Task: estimate the LDA+SOC result for intermetallic CeGa [Cmcm] (ε_biax = -2% in the (001) plane).
Answer: magnetic moment 0.34 μB per atom

Q: What does GGA-PBEsol give for iridium tetrafluoride (IrF4) [Fdd2] (ε_biax = -0.5% in the (100) plane)?
A: The magnetic moment is 0.20 μB per atom.

Q: What does OFR2 give for manganese aluminum (MnAl) [P4/mmm] (under uniaxial strain of +3% in the [110] direction, other dimensions fixed)?
A: The magnetic moment is 1.22 μB per atom.

Q: What does vdW-DF-C09 give for BaFeGeO6 [P312] (with the lattice vectors of BaRuGeO6)?
A: The magnetic moment is 0.23 μB per atom.

Q: What does r²SCAN give for intermetallic FeCo4Pd8 [C2/m] (under 8 GPa)?
A: The magnetic moment is 1.07 μB per atom.

Q: What does GGA-PBEsol give for the manganese aluminum germanide MnAl6Ge2 [P-62m] (with the lattice vectors of MnAl6Sn2)?
A: The magnetic moment is 0.06 μB per atom.

Task: estimate the LAK result for the chromium niobium fluoride CrNbF6 [P4/mmm] (FM spin arrangement).
Answer: magnetic moment 0.19 μB per atom

Task: estimate the GGA-PBEsol result for intermetallic Fe2Pt2CoNi2 [C2/m].
Answer: magnetic moment 1.34 μB per atom